First-principles data

formula & symmetry & system & functional & result \\
\hline
BaCl$_2$·H$_2$O & Pnma & electrons & HSE06+SOC & Seebeck coefficient at 900 K and a carrier concentration of 1e+18 cm⁻³ -547 uV/K; Seebeck coefficient at 900 K and a carrier concentration of 1e+19 cm⁻³ -352 uV/K; Seebeck coefficient at 900 K and a carrier concentration of 1e+20 cm⁻³ -179 uV/K; Seebeck coefficient at 900 K and a carrier concentration of 1e+21 cm⁻³ -74 uV/K \\
CsGd(SO$_4$)$_2$ (cesium gadolinium sulfate) & P$\bar{3}$ & - & r2SCAN+SOC & magnetic anisotropy energy density -0.045 MJ/m³; magnetic anisotropy energy (MAE) -0.061 meV per magnetic atom \\
CrRu$_6$Ir$_2$ & C2/m & - & r2SCAN & unsigned quadrupole coupling constant (QCC) of Ir 67.9 MHz; highest ν$_{NQR}$(Ir) 37.9 MHz \\
In$_3$AsSe$_3$ & Cm & - & r2SCAN+rVV10 & rms displacement of Se along the a axis at 298 K 0.127 Å; r.m.s. amplitude of vibration of selenium parallel to the b axis at 298 K 0.160 Å; u$_{rms}$,∥c(Se, 298 K) 0.130 Å \\